1. V4InAlC2 in P-6m2, Si substituting for In, 1 in 4: r2SCAN lattice constant a 2.938 Å, lattice constant c 13.15 Å, mean distance from the doped site to its 12 nearest neighbours 2.863 Å, change in volume per atom -2.046 %
2. NaTl2AlF6 in Fm-3m: HSE06 lattice constant a 8.415 Å
3. Mn5Si3 in P63/mcm: PBEsol lattice constant a 6.662 Å, lattice constant c 4.526 Å; vs experiment: a = 6.912, c = 4.812 Å
4. In3Ga4As2Sb5 in P1, Ge substituting for As (next to 3 Ga and 1 In), 1 in 4: r2SCAN lattice constant a 4.318 Å, lattice constant b 9.833 Å, lattice constant c 10.73 Å, mean distance from the doped site to its 4 nearest neighbours 2.511 Å, change in volume per atom -0.503 %
5. 1T-SiTe2: rVV10 lattice constant a 3.840 Å, lattice constant c 6.732 Å
6. Ca2Rh4AlSi3 in C222, As substituting for Si (4-fold site), 1 in 9: r2SCAN lattice constant a 5.831 Å, lattice constant b 5.828 Å, lattice constant c 9.955 Å, mean distance from the doped site to its 4 nearest neighbours 2.546 Å, change in volume per atom 0.558 %
7. Mg3Cd3Se2Te4 in P3m1, In substituting for Cd (site 1 of 3), 1 in 9: r2SCAN lattice constant a 4.492 Å, lattice constant c 22.17 Å, mean distance from the doped site to its 4 nearest neighbours 2.888 Å, change in volume per atom 0.967 %
8. Hf3Zr3TiN7 in I4mm, P substituting for N (site 5 of 7), 14.3% P: r2SCAN lattice constant a 3.236 Å, lattice constant c 34.12 Å, mean distance from the doped site to its 6 nearest neighbours 2.656 Å, change in volume per atom 10.50 %
9. Nb3S in C2, Zr substituting for Nb (4-fold site), 1 in 24: r2SCAN lattice constant a 11.46 Å, lattice constant b 10.37 Å, lattice constant c 4.885 Å, mean distance from the doped site to its 4 nearest neighbours 2.619 Å, change in volume per atom 0.752 %
10. Ga5AlPSb5 in P1: r2SCAN lattice constant a 4.270 Å, lattice constant b 7.392 Å, lattice constant c 11.27 Å
11. La2Pd4InSi3 in P-4m2: r2SCAN lattice constant a 4.323 Å, lattice constant c 10.36 Å
12. BaAl2S2Se2 in Cccm, As substituting for Se, 25% As: HSE06 lattice constant a 6.117 Å, lattice constant b 11.24 Å, lattice constant c 11.31 Å, mean distance from the doped site to its 2 nearest neighbours 2.461 Å, change in volume per atom 0.528 %
13. W3P in C2: r2SCAN lattice constant a 10.94 Å, lattice constant b 9.824 Å, lattice constant c 4.822 Å
14. zircon-type HfSiO4: HSE06 lattice constant a 6.591 Å, lattice constant c 5.959 Å; vs experiment: a = 6.572, c = 5.963 Å (zircon)
15. LaAlGe, (110) thin film, about 8 Å thick: PBEsol lattice constant a 6.099 Å, lattice constant b 14.78 Å, mean distance to the nearest neighbour 2.688 Å, height between the outermost atoms 5.988 Å
16. MgTa4Rh5 in P4/mmm: r2SCAN lattice constant a 2.907 Å, lattice constant c 18.34 Å